A Na$_{Li}$ center (site 1 of 2) in hexagonal lithium peroxide (1 in 36) was studied in r²SCAN, where its lattice parameter a equals 3.125 Å, its unit-cell edge length c equals 7.658 Å, its ⟨d⟩ from the doped site to its 6 NNs equals 2.234 Å and its relative change in mean atomic volume equals 1.665 %.